Crystal; Case; Functional; Remark; Nuclear quadrupole coupling constant C_Q of ¹⁷O [MHz]
amorphous InGaZnO4 (cooled at 3 K/ps); "O atom (bonded to 1 In, 1 Ga and 1 Zn; 3.94 Å from the defect) at interstitial H (charge -1; as a hydroxyl; nearest metals Zn at 2.3 Å, Ga at 2.3 Å, In at 2.5 Å, Ga at 2.8 Å and In at 2.8 Å)"; HSE06 on r2SCAN geometries; "such values missed their lab check; a learned potential made the glass; it may ionize in a larger cell; metals trap two of the electrons, and in HSE06 such forms are almost never as stable as charge +1"; -4.37